SnCs<sub>2</sub>Cl<sub>3</sub>I<sub>3</sub> (R3m) by GGA-PBE => ρ 3.737 g/cc, mean nearest-neighbor separation 2.943 angstrom, lattice parameter a 8.273 angstrom, unit cell dimension c 19.60 angstrom, average of the 6 shortest interatomic distances from the Sn site 2.695 angstrom